{"compound": "polar orthorhombic (Pca21) ZrO2 with uncompensated vacancies on 3.12% of the O sites", "system": "(111) film at +2% biaxial strain, Zr32O62 cell", "method": "HSE06 on r²SCAN+rVV10 geometries", "remark": "not checked against measurements", "calculated band gap (counting any defect levels) [eV]": 2.13}
{"compound": "wz-AlN:Ca,Zr with 8.33% Ca and 8.33% Zr as percentages of all cation sites", "system": "(0001) layer biaxially strained by +2%, one Al40Ca4Zr4N48 quasirandom cell, no configurational averaging", "method": "r2SCAN meta-GGA", "remark": "the same calculation in HSE06 missed its lab check", "calculated band gap (counting any defect levels) [eV]": 2.62}
{"compound": "monoclinic (P21/c) Hf0.5Zr0.5O2 with Gd on 12.5% of the cation sites and compensating vacancies on 3.12% of the O sites", "system": "clamped to the polar phase's (001) plane at 0% biaxial strain, in its own lowest orientation, one quasi-random Hf14Zr14Gd4O62 cell", "method": "DFT (PBEsol)", "remark": "not checked against measurements; 4f levels left out", "calculated band gap (counting any defect levels) [eV]": 3.65}
{"compound": "tetragonal (P42/nmc) ZrO2 with Cd on 3.12% of the cation sites and compensating vacancies on 1.56% of the O sites", "system": "stress-free, one quasi-random Zr31CdO63 cell", "method": "DFT (PBEsol)", "remark": "not checked against measurements", "calculated band gap (counting any defect levels) [eV]": 3.56}
{"compound": "t-Hf0.5Zr0.5O2 (P42/nmc)", "system": "lattice-matched to the polar phase's (001) plane under 0% biaxial strain, own minimum-energy orientation, cation disorder from a single Hf16Zr16O64 SQS", "method": "r2SCAN meta-GGA", "remark": "not checked against measurements", "calculated band gap [eV]": 4.87}
{"compound": "Ba-doped polar orthorhombic ZrO2 (Pca2₁) with Ba on 6.25% of cation sites and charge-compensating vacancies on 3.12% of O sites", "system": "(111) layer biaxially strained by 0%, one Zr30Ba2O62 quasirandom cell, no configurational averaging", "method": "HSE06 on r²SCAN+rVV10 geometries", "remark": "not checked against measurements", "calculated band gap (counting any defect levels) [eV]": 5.21}
{"compound": "antipolar orthorhombic (Pbca) ZrO2 with La on 12.5% of the cation sites and compensating vacancies on 3.12% of the O sites, with the dopants clustered on neighbouring sites", "system": "Zr28La4O62 supercell, cell shape and volume relaxed to zero stress", "method": "HSE06 on r²SCAN+rVV10 geometries", "remark": "not checked against measurements", "calculated band gap (counting any defect levels) [eV]": 5.12}
{"compound": "rutile-type TiO2 with 1 substitutional Mg on the Ti sublattice and 1 vacancy on the O sublattice per 8-formula-unit cell", "system": "most stable configuration found, (110)-oriented film pseudomorphic on MoO2, P1 symmetry", "method": "DD-PBE0 on r²SCAN+rVV10 geometries", "remark": "not checked against measurements; for one orientation of the dopants", "calculated band gap [eV]": 4.03}
{"compound": "monoclinic (P21/c) HfO2 with La on 3.12% of the cation sites and F on 1.56% of the anion sites", "system": "stress-free, one quasi-random Hf31LaO63F cell", "method": "HSE06 on r²SCAN+rVV10 geometries", "remark": "not checked against measurements", "calculated band gap (counting any defect levels) [eV]": 5.72}
{"compound": "wz-AlN:Ca,Ge with 25% Ca and 25% Ge as percentages of all cation sites", "system": "zero external stress, random alloy modelled by one Al24Ca12Ge12N48 SQS", "method": "r²SCAN+rVV10", "remark": "the same calculation in HSE06 missed its lab check", "calculated band gap (counting any defect levels) [eV]": 1.60}
{"compound": "HfO2, antipolar o-phase (Pbca), W on 12.5% and compensating vacancies on 6.25% of cation sites", "system": "zero external stress, random alloy modelled by one Hf26W4O64 SQS", "method": "HSE06 on r²SCAN+rVV10 geometries", "remark": "not checked against measurements", "calculated band gap (counting any defect levels) [eV]": 3.83}
{"compound": "wurtzite-type GaN with yttrium substituted on 16.7% of the cation sites", "system": "(0001) layer biaxially strained by -2%, one Ga40Y8N48 quasirandom cell, no configurational averaging", "method": "r²SCAN+rVV10", "remark": "the same calculation in HSE06 missed its lab check", "calculated band gap (counting any defect levels) [eV]": 2.37}
{"compound": "TiO2:Ce (α-PbO2 structure, 2 Ce_Ti in the 8-f.u. cell)", "system": "one quasi-random cell, stress-free, space group Pc", "method": "HSE06 on r²SCAN+rVV10 geometries", "remark": "not checked against measurements; the α-PbO2-type cell is partly reconstructed; the α-PbO2-type cell's phonons weren't tested", "calculated band gap [eV]": 3.68}
{"compound": "antipolar orthorhombic (Pbca) HfO2 with Fe on 18.8% of the cation sites and compensating vacancies on 4.69% of the O sites", "system": "stress-free, one quasi-random Hf26Fe6O61 cell", "method": "DFT (PBEsol)", "remark": "not checked against measurements", "calculated band gap (counting any defect levels) [eV]": 0.42}
{"compound": "Y/Ta co-substituted HfO2 (monoclinic, P21/c) with cation fractions of 3.12% and 3.12%, respectively", "system": "zero external stress, random alloy modelled by one Hf30YTaO64 SQS", "method": "HSE06 hybrid DFT", "remark": "not checked against measurements", "calculated band gap (counting any defect levels) [eV]": 5.25}
{"compound": "Mg-doped polar orthorhombic ZrO2 (Pca2₁) with Mg on 3.12% of cation sites and charge-compensating vacancies on 1.56% of O sites", "system": "(111) layer biaxially strained by -1%, one Zr31MgO63 quasirandom cell, no configurational averaging", "method": "r²SCAN+rVV10", "remark": "not checked against measurements", "calculated band gap (counting any defect levels) [eV]": 4.01}
{"compound": "HfO2:(La,Mo) in the polar Pca2₁ phase, on 6.25% and 3.12% of cation sites respectively", "system": "stress-free, one Hf29La2MoO64 SQS, most favourable unconstrained ferroelectric reversal path identified in a cell of 32 f.u.", "method": "HSE06 on r²SCAN+rVV10 geometries", "calculated band gap (at the transition state) [eV]": 3.42}
{"compound": "monoclinic (P21/c) Hf0.25Zr0.75O2 with Sc on 6.25% of the cation sites and compensating vacancies on 1.56% of the O sites", "system": "stress-free, one quasi-random Zr23Hf7Sc2O63 cell", "method": "DFT (PBEsol)", "remark": "not checked against measurements", "calculated band gap (counting any defect levels) [eV]": 3.54}
{"compound": "periodic (111) heterostructure of alternating SrTiO3 and SrHfO3 perovskite layers", "system": "alternating 3 and 1 cation layers, stress-free, space group P-1", "method": "DD-PBE0 on r²SCAN+rVV10 geometries", "remark": "not checked against measurements", "calculated band gap [eV]": 3.86}
{"compound": "Al-doped polar orthorhombic Hf0.5Zr0.5O2 (Pca2₁) with Al on 6.25% of cation sites and charge-compensating vacancies on 1.56% of O sites", "system": "film orientation (111), biaxial strain 0%, one Hf15Zr15Al2O63 SQS, switching path: uniform, polar ↔ spacer layer swap", "method": "HSE06 on r²SCAN+rVV10 geometries", "remark": "the band's highest image may be no saddle; another path to the same state is lower", "calculated band gap (at the transition state) [eV]": 5.15}
{"compound": "MgO in the rock-salt structure with Ca occupying 1 of the 16 Mg sites in the cell", "system": "stress-free, space group Im-3m", "method": "DFT (PBEsol)", "remark": "not checked against measurements", "calculated band gap [eV]": 4.49}
{"compound": "HfO2 with the monoclinic P21/c crystal structure", "system": "ε_xx = ε_yy = +1% referred to the polar phase's (001) plane, this phase's own lowest-energy orientation", "method": "HSE06 on r²SCAN+rVV10 geometries", "remark": "not checked against measurements", "calculated band gap [eV]": 5.77}
{"compound": "wurtzite-type ZnS with calcium substituted on 16.7% of the cation sites", "system": "zero external stress, random alloy modelled by one Zn40Ca8S48 SQS", "method": "HSE06 hybrid DFT", "remark": "this method missed its lab check", "calculated band gap (counting any defect levels) [eV]": 3.36}
{"compound": "sphalerite-structure ZnO:Cd (33.3 at.% of cations)", "system": "zero external stress, random alloy modelled by one Zn32Cd16O48 SQS", "method": "HSE06 on r²SCAN+rVV10 geometries", "remark": "this method missed its lab check", "calculated band gap (counting any defect levels) [eV]": 1.74}
{"compound": "a 4-layer stack of BN in Ab Bc Cb Ac stacking", "system": "sites lettered from the bottom, anions in capitals", "method": "optB86b-vdW", "remark": "not checked against measurements", "calculated band gap [eV]": 4.13}
{"compound": "antipolar orthorhombic (Pbca) Hf0.5Zr0.5O2 with Yb on 6.25% of the cation sites and compensating vacancies on 1.56% of the O sites", "system": "stress-free, one quasi-random Hf15Zr15Yb2O63 cell", "method": "HSE06 on r²SCAN+rVV10 geometries", "remark": "not checked against measurements; 4f levels left out", "calculated band gap (counting any defect levels) [eV]": 5.03}
{"compound": "bulk PbTiO3 in the tetragonal P4mm phase", "system": "at -2% biaxial strain in its (001) plane", "method": "RPBE on r²SCAN+rVV10 geometries", "remark": "not checked against measurements", "calculated band gap [eV]": 1.82}
{"compound": "co-substituted orthorhombic HfO2 (space group Pbcn, No. 60) with cation-site occupancies of 12.5% Al and 6.25% Ti and 3.12% of the O sublattice unoccupied to balance the charge", "system": "zero external stress, random alloy modelled by one Hf26Al4Ti2O62 SQS", "method": "HSE06 on r²SCAN+rVV10 geometries", "remark": "not checked against measurements", "calculated band gap (counting any defect levels) [eV]": 4.84}
{"compound": "HfO2:(La,Nb) in the polar Pca2₁ phase, on 12.5% and 12.5% of cation sites respectively", "system": "fully relaxed, one Hf24La4Nb4O64 SQS, uniform switching through the tetragonal P4_2/nmc structure", "method": "HSE06 on r²SCAN+rVV10 geometries", "calculated band gap (at the transition state) [eV]": 4.63}
{"compound": "lutetium and niobium co-doped o-HfO2 (Pbcn), dopant contents 6.25% Lu and 6.25% Nb of cation sites", "system": "zero external stress, random alloy modelled by one Hf28Lu2Nb2O64 SQS", "method": "HSE06 on r²SCAN+rVV10 geometries", "remark": "not checked against measurements", "calculated band gap (counting any defect levels) [eV]": 5.17}
{"compound": "perovskite BaTiO3 with 3 Hf for Ti in 8 formula units", "system": "one quasi-random cell, stress-free, space group Cm", "method": "DD-PBE0 on r²SCAN+rVV10 geometries", "remark": "not checked against measurements", "calculated band gap [eV]": 4.31}
{"compound": "HfO2:Si (Pca2₁, Si on 6.25% of cation sites)", "system": "0% biaxially strained (111) film, disorder represented by a single Hf30Si2O64 SQS, concerted polarization flip along the tetragonal pathway", "method": "HSE06 on r²SCAN+rVV10 geometries", "remark": "the tetragonal structure is distorted", "calculated band gap (at the transition state) [eV]": 6.01}